4H-SiC(0001), with one H on each top Si atom, after replacing 12.2 H per nm² by Br, removal of one surface atom as SiBr(g), 0.98 nm² cell by RPBE//r2SCAN+rVV10 (remark: not checked against measurements; a rebuilt layer, which a real surface needn't reach; an upper bound; on the hexagonally stacked one of this polytype's two terraces) -> removal energy (at the easiest site found, with any ligands taken from the surface) 3.89 eV
F/Rh(100) with 10.5 F atoms nm⁻² adsorbed on the originally clean surface, removal of one surface atom as Rh(g), 1.15 nm² cell by RPBE//r2SCAN+rVV10 (remark: not checked against measurements; an upper bound) -> removal energy (at the easiest site found, with any ligands taken from the surface) 5.01 eV
clean p(2×2)-reconstructed Si(100) surface with asymmetric (buckled) dimers after uptake of 6.8 HBr/nm², removal of one surface atom as SiBr2(g), 1.18 nm² cell by HSE06//r2SCAN+rVV10 (remark: not checked against measurements; a rebuilt layer, which a real surface needn't reach; an upper bound) -> removal energy (at the easiest site found, with any ligands taken from the surface) 1.35 eV
Ge(111):Cl (1 ML Cl on the top Ge atoms) after adsorption of 1.6 O per nm², removal of one surface atom as GeCl(g), 1.25 nm² cell by rev-vdW-DF2//r2SCAN+rVV10 (remark: not checked against measurements; a rebuilt layer, which a real surface needn't reach; an upper bound) -> removal energy (at the easiest site found, with any ligands taken from the surface) 3.12 eV